Calculated properties

HfMgF₆ [R-3] / r²SCAN / bulk/shear modulus ratio: 0.47 / speed of sound (longitudinal): 3.19 km s⁻¹ / transverse sound velocity: 2.37 km s⁻¹ / mean sound velocity vm: 2.55 km s⁻¹ / θD: 308 K / glass limit of κ_lat: 0.72 W m⁻¹ K⁻¹
NbW2Te2Se4 [P3m1] / r²SCAN+rVV10 / shortest W–Se bond length: 2.55 angstrom / shortest Nb–Te bond length: 2.78 angstrom
Al₃Co₄Ta [I4/mmm] / r²SCAN / shear modulus: 119 GPa / elastic modulus: 297 GPa / Poisson ratio: 0.25 / theoretical density: 8.47 g/cm^3 / inverse volume compressibility: 198 GPa / universal anisotropy factor AU: 0.18
Li2MgMnF6 [R3] / r²SCAN+U / shortest Li–F bond length: 1.91 angstrom / shortest Mg–F bond length: 1.97 angstrom / shortest Mn–F bond length: 2.08 angstrom